{"compound": "BaMgAg", "space_group": "Pnma, orthorhombic", "method": "r2SCAN", "interband ε2 (3 eV)": 6.4, "interband ε2 (5 eV)": 2.9}
{"compound": "HfZr5N6", "space_group": "C2/m, monoclinic", "method": "r2SCAN", "interband ε2 (3 eV)": 0.68, "interband ε2 (5 eV)": 3.5}
{"compound": "TaNi2B4", "space_group": "Immm, orthorhombic", "method": "r2SCAN", "interband ε2 (0.5 eV)": 27, "interband ε2 (0.75 eV)": 22, "interband ε2 (1 eV)": 22, "interband ε2 (1.25 eV)": 23, "interband ε2 (1.5 eV)": 25, "interband ε2 (2 eV)": 21}
{"compound": "ZrTiSnC", "space_group": "P-3m1, trigonal", "method": "r2SCAN", "interband ε2 (0.5 eV)": 39, "interband ε2 (0.75 eV)": 35, "interband ε2 (1 eV)": 23, "interband ε2 (1.25 eV)": 19, "interband ε2 (1.5 eV)": 19, "interband ε2 (2 eV)": 18}
{"compound": "CsCo2As2", "space_group": "I4/mmm, tetragonal", "method": "r2SCAN", "interband ε2 (3 eV)": 5.2, "interband ε2 (5 eV)": 5.6}
{"compound": "Ca2IrInN", "space_group": "P4/mmm, tetragonal", "method": "r2SCAN", "interband ε2 (0.5 eV)": 20, "interband ε2 (0.75 eV)": 12, "interband ε2 (1 eV)": 18, "interband ε2 (1.25 eV)": 21, "interband ε2 (1.5 eV)": 20, "interband ε2 (2 eV)": 13}
{"compound": "YScPt2", "space_group": "P2_1/m, monoclinic", "method": "r2SCAN", "interband ε2 (3 eV)": 7.9, "interband ε2 (5 eV)": 12}
{"compound": "YPt2In7", "space_group": "I4/mmm, tetragonal", "method": "r2SCAN", "interband ε2 (0.5 eV)": 115, "interband ε2 (0.75 eV)": 79, "interband ε2 (1 eV)": 39, "interband ε2 (1.25 eV)": 22, "interband ε2 (1.5 eV)": 18, "interband ε2 (2 eV)": 20}
{"compound": "BaInSn6", "space_group": "Amm2, orthorhombic", "method": "r2SCAN", "interband ε2 (3 eV)": 11, "interband ε2 (5 eV)": 4.1}
{"compound": "BaLaB12", "space_group": "Fm-3m, cubic", "method": "r2SCAN", "interband ε2 (3 eV)": 6.5, "interband ε2 (5 eV)": 7.1}
{"compound": "Hf5Rh2In4", "space_group": "Pbam, orthorhombic", "method": "r2SCAN", "interband ε2 (0.5 eV)": 50, "interband ε2 (0.75 eV)": 49, "interband ε2 (1 eV)": 40, "interband ε2 (1.25 eV)": 31, "interband ε2 (1.5 eV)": 30, "interband ε2 (2 eV)": 25}
{"compound": "Y6Pd13Ga4", "space_group": "Im-3m, cubic", "method": "r2SCAN", "interband ε2 (0.5 eV)": 69, "interband ε2 (0.75 eV)": 62, "interband ε2 (1 eV)": 58, "interband ε2 (1.25 eV)": 24, "interband ε2 (1.5 eV)": 19, "interband ε2 (2 eV)": 14}
{"compound": "Nb4WMo3", "space_group": "P4/mmm", "method": "r2SCAN", "interband ε2 (3 eV)": 21, "interband ε2 (5 eV)": 21}
{"compound": "Ir3GaAl2", "space_group": "P4/mmm, tetragonal", "method": "r2SCAN", "interband ε2 (0.5 eV)": 20, "interband ε2 (0.75 eV)": 29, "interband ε2 (1 eV)": 28, "interband ε2 (1.25 eV)": 23, "interband ε2 (1.5 eV)": 20, "interband ε2 (2 eV)": 15}
{"compound": "ordered Mg0.5Zn0.5Pd7", "space_group": "P4/mmm, tetragonal", "method": "r2SCAN", "interband ε2 (0.5 eV)": 90, "interband ε2 (0.75 eV)": 73, "interband ε2 (1 eV)": 56, "interband ε2 (1.25 eV)": 36, "interband ε2 (1.5 eV)": 27, "interband ε2 (2 eV)": 18}
{"compound": "AgNbS3", "space_group": "Cmcm, orthorhombic", "method": "r2SCAN", "interband ε2 (3 eV)": 13, "interband ε2 (5 eV)": 11}
{"compound": "ScZrRu", "space_group": "Cmcm, orthorhombic", "method": "r2SCAN", "interband ε2 (0.5 eV)": 47, "interband ε2 (0.75 eV)": 37, "interband ε2 (1 eV)": 32, "interband ε2 (1.25 eV)": 31, "interband ε2 (1.5 eV)": 28, "interband ε2 (2 eV)": 24}
{"compound": "YAu8", "space_group": "I4/mmm, tetragonal", "method": "r2SCAN", "interband ε2 (0.5 eV)": 135, "interband ε2 (0.75 eV)": 67, "interband ε2 (1 eV)": 40, "interband ε2 (1.25 eV)": 32, "interband ε2 (1.5 eV)": 19, "interband ε2 (2 eV)": 8.6}
{"compound": "Y2Au2Sn", "space_group": "P4/mbm, tetragonal", "method": "r2SCAN", "interband ε2 (3 eV)": 13, "interband ε2 (5 eV)": 5.7}
{"compound": "VW", "space_group": "P4/nmm, tetragonal", "method": "r2SCAN", "interband ε2 (0.5 eV)": 51, "interband ε2 (0.75 eV)": 35, "interband ε2 (1 eV)": 24, "interband ε2 (1.25 eV)": 24, "interband ε2 (1.5 eV)": 27, "interband ε2 (2 eV)": 24}
{"compound": "Zr6PtSn", "space_group": "Pm-3, cubic", "method": "r2SCAN", "interband ε2 (0.5 eV)": 76, "interband ε2 (0.75 eV)": 60, "interband ε2 (1 eV)": 51, "interband ε2 (1.25 eV)": 45, "interband ε2 (1.5 eV)": 49, "interband ε2 (2 eV)": 25}
{"compound": "ZrTe2", "space_group": "R-3m", "method": "r²SCAN+rVV10", "interband ε2 (0.5 eV)": 0.06, "interband ε2 (0.75 eV)": 1.3, "interband ε2 (1 eV)": 10, "interband ε2 (1.25 eV)": 29, "interband ε2 (1.5 eV)": 25, "interband ε2 (2 eV)": 5.6}
{"compound": "Ta4VW5", "space_group": "P4/mmm", "method": "r2SCAN", "interband ε2 (0.5 eV)": 26, "interband ε2 (0.75 eV)": 21, "interband ε2 (1 eV)": 21, "interband ε2 (1.25 eV)": 21, "interband ε2 (1.5 eV)": 22, "interband ε2 (2 eV)": 16}
{"compound": "Ta5Al", "space_group": "Cmmm", "method": "r2SCAN", "interband ε2 (0.5 eV)": 98, "interband ε2 (0.75 eV)": 58, "interband ε2 (1 eV)": 41, "interband ε2 (1.25 eV)": 29, "interband ε2 (1.5 eV)": 25, "interband ε2 (2 eV)": 26}